When N_O with added H near the a-SiO₂/a-InGaZnO₄ interface (z = 1.1 Å into amorphous InGaZnO₄, with z = 0 at interface 2) is calculated with TASK (remark: one site in one model; a metastable level in HSE06; the glass itself may hold the carrier; the passivant doesn't stay bonded at the defect; includes a wider rearrangement of the stack; an unsure charge correction; its depth differs with its charge; the same calculation in HSE06 missed its lab check), the thermodynamic charge-state transition energy (+6/+5) measured from the valence band top of amorphous InGaZnO₄ is 0.86 eV.
When N_O defect near the interface between amorphous Al₂O₃ and the amorphous InGaZnO₄ beneath it (0.6 Å from interface 2 in a-InGaZnO₄, coordinated by 1 Al, 1 Ga and 1 In) is calculated with r2SCAN (remark: one site in one model; the glass itself may hold the carrier; includes a wider rearrangement of the stack; not converged with the cell's size; an unsure charge correction; its depth differs with its charge; the same calculation in HSE06 missed its lab check), the thermodynamic charge-state transition energy (+5/+1) measured from the valence band top of amorphous InGaZnO₄ is 0.81 eV.